formula, space group, case, method, remark, result
Hf2In, P21/m, -, GGA-PBEsol, doubtful: it relaxed to a cell whose proportions differ from the given one's by over 8%, θ_D from elastic constants 242.8 K
Ag2CuPS4, I-4, "(100) surface, 5.5 Å film", GGA-PBEsol, -, EA 3.72 eV
Nb2Ir2GaBi, Fdd2, "Os replacing Ir (Os_{Ir}), 1 out of 8", LDA, doubtful: it includes the strain energy of another functional's geometry, substitutional energy 1.52 eV
Sr3PtIn3Sn2, P31m, "neutral Sn vacancy (V_{Sn}), 27 atoms per supercell, pure elements as reference", HSE, doubtful: it includes the strain energy of another functional's geometry, defect formation energy 0.90 eV
ordered Mg0.5Hg0.5S(010) slab, Cm, thickness t = 4.1 Å, HSE, -, average nearest-neighbour interatomic distance 2.395 angstrom; geometric slab thickness excluding atomic radii 2.561 angstrom; minimum interatomic distance 2.363 angstrom
Zr2TiCu(110) slab, P4/mmm, thickness t = 10.8 Å, HSE, -, calculated energy gap 0.00 eV
YSc2RhAl3Si2, Amm2, "neutral antisite Al on the Y sublattice (Al_{Y}), 36-site supercell", GGA-PBEsol, -, average DOS within approximately ±0.4 eV of the Fermi level 0.347 states/eV per atom
Sn4PtS3Se7, Cm, -, SCAN+rVV10, doubtful: it includes the strain energy of another functional's geometry, ΔH_f -0.42 eV atom⁻¹